First-principles data

With DFT (PBE), we obtain for Al4N3P in Pm a length of lattice vector a of 5.327 Å, a b-axis length of 3.299 Å, a c of 5.789 Å, a density ρ of 2.952 g/cm3, a nearest-neighbor distance averaged over all atoms of 1.959 Å and a conventional unit-cell parameter β of 90.55 deg.